Crystal; Case; Functional; Remark; Result
amorphous In-Ga-Zn oxide (In:Ga:Zn = 1:1:2); "Zn atom (bonded to 4 O; 3.46 Å from the defect) at an O vacancy (charge 0; the missing O was bonded to 1 In, 1 Ga and 2 Zn; nearest metals Ga at 1.7 Å, Zn at 1.7 Å, In at 1.8 Å, Zn at 2.3 Å and In at 3.4 Å)"; r²SCAN; "such values missed their lab check; a learned potential made the glass"; "C_Q(⁶⁷Zn) 29.6 MHz; electric field gradient asymmetry parameter 0.29"
In-Ga-Zn oxide (amorphous, 1:3:2 metal atomic ratio); "Zn atom (bonded to 4 O; 3.96 Å from the defect) at an O vacancy (charge 0; the missing O was bonded to 1 In, 1 Ga and 2 Zn; nearest metals Ga at 1.4 Å, Zn at 1.4 Å, In at 2.5 Å, Zn at 2.7 Å and Zn at 3.4 Å)"; LAK on r2SCAN geometries; "such values missed their lab check; a learned potential made the glass"; C_Q(⁶⁷Zn) 21.6 MHz
amorphous In-Zn oxide (In:Zn = 1:3); Zn atom (bonded to 5 O at 2.02 to 2.36 Å), defect-free, quenched sample 2; r²SCAN; "such values missed their lab check; a learned potential made the glass"; "C_Q(⁶⁷Zn) 15.5 MHz; electric field gradient asymmetry parameter 0.74"
reduced-density amorphous InGaZnO4 (ρ = 5.24 g cm⁻³); "Zn atom (neighbours O at 1.81, 1.85 and 1.97 Å; nearest metal Ga at 2.89 Å; 2.44 Å from the defect) at an O vacancy (charge +2; the missing O was bonded to 2 In and 2 Zn; nearest metals In at 2.4 Å, Zn at 2.4 Å, Zn at 2.5 Å, In at 2.7 Å and Ga at 3.4 Å)"; LAK on r2SCAN geometries; "such values missed their lab check; a learned potential made the glass"; "C_Q(⁶⁷Zn) 55.4 MHz; electric field gradient asymmetry parameter 0.67"
In-Ga-Zn oxide (amorphous, 1:2:1 metal atomic ratio); "Zn atom (neighbours O at 1.94, 1.94 and 1.96 Å; H at 1.74 Å; nearest metal Zn at 3.14 Å; 1.74 Å from the defect) at an O vacancy holding one H (charge +1; as H on metal; the missing O was bonded to 1 In, 2 Ga and 1 Zn; nearest metals Zn at 1.9 Å, In at 2.0 Å, Ga at 2.4 Å, Ga at 2.9 Å and Ga at 3.2 Å)"; r²SCAN; "such values missed their lab check; a learned potential made the glass; includes a lasting rearrangement of the glass"; "C_Q(⁶⁷Zn) 17.9 MHz; electric field gradient asymmetry parameter 0.46"
a-InZnO (In:Zn = 5:1); "Zn atom (bonded to 4 O; 3.28 Å from the defect) at an O vacancy (charge 0; the missing O was bonded to 4 In; nearest metals In at 2.1 Å, In at 2.2 Å, In at 2.6 Å, In at 2.7 Å and Zn at 3.3 Å)"; HSE06 on r2SCAN geometries; "such values missed their lab check; a learned potential made the glass; the structure isn't a minimum in HSE06"; C_Q(⁶⁷Zn) -21.3 MHz
a-InZnO (In:Zn = 1:5); "Zn atom (bonded to 4 O; 3.28 Å from the defect) at an O vacancy holding two H (charge +2; as one H on metal and a hydroxyl; the missing O was bonded to 1 In and 3 Zn; nearest metals Zn at 1.9 Å, Zn at 2.2 Å, In at 2.3 Å, Zn at 2.8 Å and Zn at 3.1 Å)"; HSE06 on r2SCAN geometries; "such values missed their lab check; a learned potential made the glass; the sign means little, as η is near 1"; C_Q(⁶⁷Zn) -27.4 MHz
In-Ga-Zn oxide (amorphous, 5:1:6 metal atomic ratio); "Zn atom (bonded to 4 O; 2.52 Å from the defect) at an O vacancy (charge +2; the missing O was bonded to 2 In and 2 Zn; nearest metals Zn at 2.3 Å, In at 2.4 Å, Zn at 2.5 Å, In at 2.6 Å and Zn at 3.0 Å)"; LAK on r2SCAN geometries; "such values missed their lab check; a learned potential made the glass"; C_Q(⁶⁷Zn) 27.9 MHz
In-Ga-Zn oxide (amorphous, 2:1:3 metal atomic ratio); "Zn atom (bonded to 4 O; 2.40 Å from the defect) at interstitial H (charge -1; as H on metal; nearest metals Ga at 1.7 Å, Zn at 2.0 Å, Zn at 2.4 Å, Zn at 2.8 Å and Zn at 3.2 Å)"; r²SCAN; "such values missed their lab check; a learned potential made the glass; usually not the lowest form at this charge"; "C_Q(⁶⁷Zn) -14.4 MHz; electric field gradient asymmetry parameter 0.58"
amorphous In-Ga-Zn oxide (In:Ga:Zn = 3:1:2); "Zn atom (bonded to 5 O; to 4 O without the defect; 3.39 Å from the defect) at interstitial H (charge -1; as a hydroxyl; nearest metals Zn at 2.5 Å, Ga at 2.6 Å, Zn at 2.6 Å, Zn at 2.6 Å and In at 2.7 Å)"; LAK on r2SCAN geometries; "such values missed their lab check; a learned potential made the glass; it may ionize in a larger cell; metals trap two of the electrons, and in HSE06 such forms are almost never as stable as charge +1; includes a lasting rearrangement of the glass"; C_Q(⁶⁷Zn) 31.1 MHz
a-GaZnO (Ga:Zn = 1:2); Zn atom (bonded to 4 O at 1.93 to 2.02 Å), defect-free, quenched sample 1; HSE06 on r2SCAN geometries; "such values missed their lab check; a learned potential made the glass"; C_Q(⁶⁷Zn) 16.2 MHz
In-Ga-Zn oxide (amorphous, 1:1:4 metal atomic ratio); Zn atom (bonded to 4 O at 1.93 to 2.13 Å), defect-free, quenched sample 1; r2SCAN with semicore states; "such values missed their lab check; a learned potential made the glass"; C_Q(⁶⁷Zn) -22.3 MHz
In-Ga-Zn oxide (amorphous, 2:1:2 metal atomic ratio); "Zn atom (bonded to 4 O; 2.41 Å from the defect) at an O vacancy holding one H (charge -1; as H on metal; the missing O was bonded to 2 In and 2 Zn; nearest metals Zn at 2.0 Å, In at 2.1 Å, In at 2.3 Å, Zn at 2.4 Å and Ga at 2.7 Å)"; HSE06 on r2SCAN geometries; "such values missed their lab check; a learned potential made the glass; it may ionize in a larger cell; metals trap two of the electrons, and in HSE06 such forms are almost never as stable as charge +1"; C_Q(⁶⁷Zn) 21.2 MHz
In-Ga-Zn oxide (amorphous, 2:3:1 metal atomic ratio); "Zn atom (bonded to 4 O; 3.14 Å from the defect) at an O vacancy holding two H (charge 0; as two H on metals; the missing O was bonded to 1 In and 2 Ga; nearest metals Ga at 1.8 Å, In at 2.1 Å, Ga at 2.5 Å, Zn at 3.3 Å and Ga at 3.4 Å)"; r²SCAN; "such values missed their lab check; a learned potential made the glass"; "C_Q(⁶⁷Zn) 16.0 MHz; electric field gradient asymmetry parameter 0.72"
In-Ga-Zn oxide (amorphous, 4:1:1 metal atomic ratio); "Zn atom (bonded to 4 O; 3.24 Å from the defect) at an O vacancy holding two H (charge +2; as one H on metal and a hydroxyl; the missing O was bonded to 2 In, 1 Ga and 1 Zn; nearest metals In at 1.6 Å, Ga at 2.4 Å, In at 2.5 Å, Zn at 2.8 Å and In at 3.7 Å)"; r²SCAN; "such values missed their lab check; a learned potential made the glass"; "C_Q(⁶⁷Zn) 33.6 MHz; electric field gradient asymmetry parameter 0.36"
amorphous In-Ga-Zn oxide (In:Ga:Zn = 4:2:3); "Zn atom (bonded to 4 O; 2.77 Å from the defect) at an O vacancy holding two H (charge +2; as one H on metal and a hydroxyl; the missing O was bonded to 3 In; nearest metals In at 2.1 Å, In at 2.5 Å, Zn at 2.8 Å, In at 2.9 Å and Zn at 3.4 Å)"; LAK on r2SCAN geometries; "such values missed their lab check; a learned potential made the glass"; C_Q(⁶⁷Zn) 30.2 MHz
amorphous Ga-Zn oxide (Ga:Zn = 1:5); "Zn atom (bonded to 4 O; 3.85 Å from the defect) at an O vacancy holding one H (charge +1; as H on metal; the missing O was bonded to 4 Zn; nearest metals Zn at 1.7 Å, Zn at 2.1 Å, Zn at 2.7 Å, Zn at 2.7 Å and Ga at 3.2 Å)"; HSE06 on r2SCAN geometries; "such values missed their lab check; a learned potential made the glass; the sign means little, as η is near 1"; C_Q(⁶⁷Zn) -14.1 MHz
In-Ga-Zn oxide (amorphous, 1:3:6 metal atomic ratio); "Zn atom (bonded to 5 O; 2.38 Å from the defect) at an O vacancy holding two H (charge +2; as one H on metal and a hydroxyl; the missing O was bonded to 1 In, 1 Ga and 2 Zn; nearest metals Ga at 1.9 Å, Zn at 2.0 Å, Zn at 2.2 Å, In at 3.1 Å and Ga at 3.5 Å)"; r²SCAN; "such values missed their lab check; a learned potential made the glass"; "C_Q(⁶⁷Zn) -18.2 MHz; electric field gradient asymmetry parameter 0.48"
a-GaZnO (Ga:Zn = 2:1); Zn atom (bonded to 4 O at 1.84 to 2.05 Å), defect-free, quenched sample 2; HSE06 on r2SCAN geometries; "such values missed their lab check; a learned potential made the glass"; C_Q(⁶⁷Zn) 31.7 MHz
a-InZnO (In:Zn = 1:2); "Zn atom (bonded to 4 O; 3.87 Å from the defect) at an O vacancy holding one H (charge -1; as H on metal; the missing O was bonded to 2 In and 2 Zn; nearest metals Zn at 1.9 Å, Zn at 2.0 Å, In at 2.2 Å, In at 2.4 Å and Zn at 3.3 Å)"; HSE06 on r2SCAN geometries; "such values missed their lab check; a learned potential made the glass; it may ionize in a larger cell; metals trap two of the electrons, and in HSE06 such forms are almost never as stable as charge +1"; C_Q(⁶⁷Zn) 18.8 MHz
amorphous Ga-Zn oxide (Ga:Zn = 1:1); "Zn atom (bonded to 4 O; 2.49 Å from the defect) at an O vacancy holding one H (charge +1; as H on metal; the missing O was bonded to 2 Ga and 1 Zn; nearest metals Zn at 1.9 Å, Ga at 2.1 Å, Ga at 2.2 Å, Ga at 3.2 Å and Zn at 3.2 Å)"; HSE06 on r2SCAN geometries; "such values missed their lab check; a learned potential made the glass"; C_Q(⁶⁷Zn) 22.3 MHz
amorphous In-Zn oxide (In:Zn = 2:1); Zn atom (bonded to 4 O at 1.91 to 2.15 Å), defect-free, quenched sample 1; r²SCAN; "such values missed their lab check; a learned potential made the glass"; "C_Q(⁶⁷Zn) 25.5 MHz; electric field gradient asymmetry parameter 0.47"
In-Ga-Zn oxide (amorphous, 2:2:1 metal atomic ratio); Zn atom (bonded to 4 O at 1.93 to 2.06 Å), defect-free, quenched sample 2; LAK on r2SCAN geometries; "such values missed their lab check; a learned potential made the glass"; C_Q(⁶⁷Zn) -12.3 MHz